| compound | case | theory | remark | result |
|---|---|---|---|---|
| amorphous SiO$_2$ surface at a coverage of 4.1 Si-CH$_3$ groups per nm² | C atom (in C3H6O; bonded to O and 2 C, and to C of the surface) of reacted acetone (turned into C4H9O (with CH3 from the slab, on Si)), adsorbed at a surface density of 0.69 × 10¹⁴ per cm² | PBEsol ΔSCF on r2SCAN+rVV10 geometries | not checked against measurements; one small patch, and a learned potential made the glass; other products may be lower | core-level C 1s binding-energy shift (relative to C bonded to O and 2 C in gaseous acetone) -1.74 eV |
| C in place of one Ti atom 1.8 Å below the Si-terminated C54-TiSi2(111) surface | axes a < b < c, C relaxes off the site | r2SCAN+rVV10 on rescaled rev-vdW-DF2 geometries | the same calculation in rev-vdW-DF2 missed its lab check on pure metals; the clean surface is partly reconstructed | substitution energy (C taken from gaseous CH4 minus 2 H2, Ti returned to solid Ti) 5.43 eV |
| splitting of CH$_3$OH* into CH$_3$* and OH* on the tetragonal WSi$_2$(112) surface with silicon as the outermost layer | - | harmonic transition-state theory on optB88-vdW//rev-vdW-DF2 | the same calculation in rev-vdW-DF2 missed its lab check on barriers; a structure isn't fully relaxed | log10 of the forward rate constant in s⁻¹ (200 °C) 6.9; log10 of the forward rate constant in s⁻¹ (300 °C) 8.1; log10 of the forward rate constant in s⁻¹ (400 °C) 9.0; log10 of the backward rate constant in s⁻¹ (300 °C, per site at unit coverages) -13.2; log10 of the reaction probability per collision from the gas (300 °C) -2.3 |
| a-InGaZnO$_4$ at a low density of 5.53 g/cm³ | O atom (bonded to 2 In, 1 Ga and 1 Zn at 1.83 to 2.59 Å), defect-free, melt-quenched sample 7 | r2SCAN with semicore states | such values missed their lab check; a learned potential made the glass; the sign means little, as η is near 1 | quadrupole coupling C_Q of ¹⁷O -4.03 MHz |
| isolated slab with 6 metal-atom layers built from bulk P42/nmc HfO$_2$ in the (001) orientation | indexed in a 3.6 × 3.6 × 5.2 Å basis, double-sided H$_2$O adsorption, 2 per side per 25 Å² cell | HSE06 on r2SCAN+rVV10 geometries | not checked against measurements | energy of the crystal that it was cut from relative to the bulk monoclinic (P21/c) phase 154.7 meV per cation |
| a (111) superlattice of perovskite SrTiO3 and LaAlO3 | 1 and 1 cation planes in turn, stress-free | PBEsol | not checked against measurements | energy relative to 0.5 perovskite SrTiO3 + 0.5 perovskite LaAlO3 39.2 meV per formula unit |
| Si-terminated NbSi$_2$(10-12) slab with S substituted at one Si site 0.4 Å below the surface | - | rev-vdW-DF2 | - | height of S above the clean surface's top atoms -0.29 Å; displacement of S from the lattice site 0.24 Å; distance from S to the nearest Nb 2.57 Å; distance from S to the nearest Si 2.62 Å; Bader charge of S -0.91 e; largest displacement of a host atom 0.08 Å |
| Si(100)-(2×1), with one H on each dimer atom | reaction [C4H9O3P]H* + MoCl5 → [C4H9O3P]MoCl4* + HCl at a full inhibitor layer of butylphosphonic acid (bound by BuPO3H2 + H* → PC4H10O3* + H2; 5.1 per nm²), less one molecule per cell,, 1.18 nm² cell | HSE06-D3(BJ)//r2SCAN+rVV10 | not checked against measurements; from a constrained structure, not a true saddle; its electronic state is in doubt; the true top may be higher | transition-state energy (relative to the separated reactants) 0.27 eV; activation barrier (from the adsorbed state) 0.93 eV |
| wurtzite Al0.83Sc0.17N with Lu on 4.17% of the cation sites | stress-free, one quasi-random Al38Sc8Lu2N48 cell | r2SCAN | - | static permittivity perpendicular to c (at fixed strain) 8.87; static permittivity along c (at fixed strain) 11.16 |
| Al(Me-amd)I2 adsorbed on Al/Ni-terminated NiAl(110) | Me-amd: N,N'-dimethylacetamidinate | optB88-vdW//rev-vdW-DF2 | the same calculation in rev-vdW-DF2 missed its lab check on binding energies; some starts fell apart, so it may be short-lived | harmonic free energy of adsorption at 10 Pa (200 °C) -0.15 eV; harmonic free energy of adsorption at 10 Pa (300 °C) 0.19 eV; harmonic free energy of adsorption at 10 Pa (400 °C) 0.53 eV |
| gas-phase adduct of ScCl$_3$ with SiH$_4$ preceding the silylation step that forms Sc(SiH$_3$)Cl$_2$ and HCl | singlet spin state | ωB97X-D3(BJ) | - | H-Cl distance (bond that the reaction forms) 3.18 Å; H-Cl Mayer bond order (bond that the reaction forms) 0.00 |
| the gas-phase dissociative ionization e⁻ + HfH2 → HfH + H⁺ + 2 e⁻ | - | CCSD(T)//ωB97X-D3(BJ) | not checked against measurements | thermochemical threshold energy at 0 K 16.44 eV |